| Compound | Space group | System | Functional | Calculated band gap [eV] |
|---|---|---|---|---|
| Zr2Ti2Fe2As3 | No. 46 | - | HSE06 | 0.0 |
| Y2GaAlN4 | No. 12 | under uniaxial strain of +1% in the [010] direction, other dimensions fixed | TASK | 2.1 |